crystal, system, method, remark, mixing enthalpy ΔH_mix with respect to Al4Te2SeS and Ga4Te2SeS in the same 2D structure [meV atom⁻¹]
Al2Ga2Te2SeS, sheet, revPBE+D3, doubtful: it includes the strain energy of another functional's geometry, -19.77